Computed values

a learned potential (on structures that it relaxed and DFT didn't) predicts that rock-salt YAs (Fm-3m) (ion: As, by: vacancy, directions: 1) has a migration barrier for As by vacancies along the easiest path, by a learned potential of 2.94 eV.